DFT-r2SCAN gives ordered ZnSe0.75S0.25 (R3m, No. 160) a volume of 21.9 Å³/atom.

r2SCAN+rVV10 with HSE06 band edges gives cubic scandium nitride (100) on top of trirutile magnesium antimonate (001), lattice match 2 an Ev(ScN) - Ev(MgSb2O6) of 1.60 eV and an Ec(ScN) - Ec(MgSb2O6) of -0.752 eV.